DFT results

compound & method & remark & result \\
\hline
a-Si$_{0.75}$Ti$_{0.25}$O$_{2}$ & r2SCAN meta-GGA & a learned potential made the glass & static dielectric constant ε$_{0}$ 5.39 \\
a-Zr$_{0.9}$Sr$_{0.1}$O$_{1.9}$ & r²SCAN+rVV10 & a learned potential made the glass & mass density (ρ) 5.317 g/cc; E 132 GPa; average cation coordination number 6.45; mean bond length 2.180 angstrom; energy of formation -3.65 eV/atom \\
a-Al$_{0.4}$Hf$_{0.38}$La$_{0.22}$O$_{1.69}$ & r²SCAN with HSE06's shift & a learned potential made the glass & theoretical Tauc band gap 5.77 eV; n at 633 nm 1.946 \\
amorphous Ge25As14Te33Se28 & r²SCAN with HSE06's shift & a learned potential made the glass & n at 1550 nm 3.376 \\
amorphous aluminum silicon oxynitride (Si/(Al+Si) = 0.28, N/(N+O) = 0.19) & r2SCAN meta-GGA & a learned potential made the glass & static dielectric constant ε$_{0}$ 7.62 \\
a-Zn$_{0.46}$Sn$_{0.23}$In$_{0.17}$W$_{0.14}$O$_{1.59}$ & r2SCAN meta-GGA & a learned potential made the glass & static dielectric constant ε$_{0}$ 15.2 \\
amorphous Zr$_{0.77}$Ti$_{0.16}$B$_{0.07}$ alloy & r2SCAN meta-GGA & a learned potential made the glass & mass density (ρ) 6.167 g/cc; mean coordination 11.9; mean bond length 3.095 angstrom; energy of formation 0.0591 eV/atom \\
amorphous zirconium aluminum yttrium oxynitride (Al/(Zr+Al+Y) = 0.37, Y/(Zr+Al+Y) = 0.25, N/(N+O) = 0.25) & r²SCAN with HSE06's shift & a learned potential made the glass & theoretical Tauc band gap 3.85 eV; n at 633 nm 2.150 \\